Simulation summary

Formula	Space group	Method	Result
monoclinic Sc₈Se₃S₄	C2/m	r2SCAN	Sc 3d electron count per atom (filled states) 2.0; mean energy of the filled scandium 3d states measured from the Fermi level -3.09 eV; Se 4p electron count per atom (filled states) 4.7; mean energy of the filled selenium 4p states measured from the Fermi level -5.26 eV; S 3p electron count per atom (filled states) 4.7; mean energy of the filled sulfur 3p states measured from the Fermi level -5.69 eV
orthorhombic tantalum nickel phosphide TaNiP	Pnma	r2SCAN	Re εr at 633 nm wavelength 5.2; imaginary part of the dielectric constant at a wavelength of 633 nm 19
rhombohedral LaHBrF	R3̄m	r²SCAN with spin–orbit coupling	hole-band spin splitting 0.00 meV; valence-band spin-splitting coefficient α 0.00 eV Å; CB spin splitting 0.00 meV; CB spin-splitting coefficient α 0.00 eV Å
monoclinic Sc₆AsP₂Te₃	C2/m	r2SCAN	cell volume per atom 22.2 A^3/atom
orthorhombic SrO₂H₂	Pnma	r2SCAN	electron density-of-states effective mass 0.47 m₀; effective density of states in the conduction band at 300 K 8.1e+18 cm^-3; CB1–CB2 separation 1.26 eV; effective mass (holes) 4.2 m₀; hole DOS mass mdh 7.2 m₀; effective density of states in the valence band at 300 K 4.8e+20 cm^-3
NaFe3Al6Si6O21(BO3)3F	R3m	r²SCAN+U shifted to the HSE06 gap	photon energy at which the direct absorption coefficient reaches 1 μm⁻¹ 4.11 eV; calculated excess of the optical onset over the energy gap 0.24 eV; photon energy at which the direct absorption coefficient reaches 10 μm⁻¹ 4.25 eV; optical absorption coefficient for vertical transitions at a wavelength of 589 nm 0.00 per μm; theoretical maximum power conversion efficiency of a 0.5 μm thick solar cell from direct absorption 0.0 %
Nb2VSe4	C2/m	r2SCAN	DOS(EF) 0.31 per eV per atom
MoCoP2	Pnma	r2SCAN	maximum ρλ over the transport axes 39.5 ×10⁻¹⁶ Ω m²